Simulation summary

At the r2SCAN+D3(BJ) level, a niobium-on-zirconium substitution (site 1 of 2) in HfZr3O8 [I-42m, No. 121] (1 in every 12 substituted) (remark: doubtful: it includes the strain energy of another functional's geometry) shows a substitutional energy of 3.40 eV. At the DFT (PBEsol) level, a germanium-on-tin substitution in AgCu2Sn [Pmn2_1, No. 31] (1 in every 8 substituted) shows a substitutional energy of 0.21 eV. According to SevenNet-0 (machine-learned potential), Sb substituting for V in WVS3Se [P3m1] (1 in 4) (remark: doubtful: it includes the strain energy of another functional's geometry) has a substitutional energy of 2.82 eV. At the PET-MAD-S 1.6 (machine-learned potential) level, a silicon-on-aluminum substitution (site 1 of 3) in Ga2Al3As4Sb [R3m, No. 160] (1 in every 12 substituted) shows a substitutional energy of 1.40 eV. At the DFT (PBE) level, a germanium-on-phosphorus substitution in cubic BP (1 in every 27 substituted) (remark: doubtful: it includes the strain energy of another functional's geometry) shows a substitutional energy of 2.32 eV. According to DFT (PBEsol), a nitrogen-on-carbon substitution (site 5 of 5) in Sn2Si3C5 [P3m1, No. 156] (1 in every 15 substituted) (remark: doubtful: it includes the strain energy of another functional's geometry) has a substitutional energy of -0.16 eV. According to RPBE, Sn substituting for Ti in Ti2AlN [P63/mmc] (1 in 16) (remark: doubtful: it includes the strain energy of another functional's geometry) has a substitutional energy of 4.11 eV. According to MACE-MPA-0 (machine-learned potential), a carbon-on-nitrogen substitution (site 1 of 2) in Li16Nb2N8O [R-3, No. 148] (1 in every 8 substituted) has a substitutional energy of 3.31 eV. According to DFT (PBEsol), a strontium-on-barium substitution in Ba3Ac [P6_3/mmc, No. 194] (1 in every 18 substituted) has a substitutional energy of 0.01 eV. According to DFT (PBE), a tellurium-on-chlorine substitution in γ-CuCl (1 in every 16 substituted) has a substitutional energy of 1.07 eV. At the MACE-MPA-0 (machine-learned potential) level, Sc substituting for Hf in D023 HfAl3 [I4/mmm] (1 in 10) shows a substitutional energy of -0.16 eV. According to DFT (PBEsol), a carbon-on-nitrogen substitution in Al2NP [P3m1, No. 156] (1 in every 9 substituted) (remark: doubtful) has a substitutional energy of 2.11 eV. At the DFT-LDA level, a bismuth-on-tin substitution in cubic antiperovskite Sr3SnO (1 in every 7 substituted) (remark: doubtful: it includes the strain energy of another functional's geometry) shows a substitutional energy of -0.15 eV. At the DFT (PBE) level, As substituting for Te in HgTe [P3221] (1 in 12) shows a substitutional energy of 0.90 eV. At the rSCAN level, a phosphorus-on-nitrogen substitution (site 2 of 2) in ScAl5N6 [C2/m, No. 12] (1 in every 18 substituted) (remark: doubtful: it includes the strain energy of another functional's geometry) shows a substitutional energy of 5.68 eV. At the PET-MAD-S 1.6 (machine-learned potential) level, a tellurium-on-antimony substitution in InAlSb2 [P-4m2, No. 115] (1 in every 16 substituted) shows a substitutional energy of -0.33 eV. At the MACE-MPA-0 (machine-learned potential) level, an iron-on-gallium substitution in GaAlN2 [Pmc2_1, No. 26] (1 in every 8 substituted) shows a substitutional energy of 2.35 eV. According to PBE+D3(BJ), a chlorine-on-selenium substitution in Re2S3Se [Pm, No. 6] (1 in every 4 substituted) has a substitutional energy of 0.59 eV. At the PBE+D3 level, a substitutional tin dopant in Ga-I (1 in every 32 substituted) (remark: doubtful: it includes the strain energy of another functional's geometry) shows a substitutional energy of 0.17 eV. According to r2SCAN+D3(BJ), an antimony-on-tungsten substitution (next to 3 S and 3 Se) in W2SSe3 [P3m1, No. 156] (1 in every 8 substituted) has a substitutional energy of 4.74 eV. At the revPBE level, an oxygen-on-fluorine substitution in KAuF4 [I4/mcm, No. 140] (1 in every 16 substituted) (remark: doubtful: it includes the strain energy of another functional's geometry) shows a substitutional energy of 2.85 eV. According to DFT (PBEsol), a molybdenum-on-tungsten substitution in Li2ZrWO6 [R3, No. 146] (1 in every 4 substituted) has a substitutional energy of 0.95 eV. At the r2SCAN meta-GGA level, Al substituting for Ge (site 1 of 3) in SnGe3C4 [Pm] (1 in 12) shows a substitutional energy of -0.93 eV. At the PET-OMat-S (machine-learned potential) level, Ca substituting for Ba in cubic BaZrO3 [Pm-3m] (1 in 8) shows a substitutional energy of 0.56 eV.